First-principles data

We ran r2SCAN on Ni6Ge2P [P-62m] and found that its average atomic basin volume of nickel from Bader analysis is 10.7 Å^3, its average atomic basin volume of germanium from Bader analysis is 13.4 Å^3 and its average atomic basin volume of phosphorus from Bader analysis is 12.0 Å^3.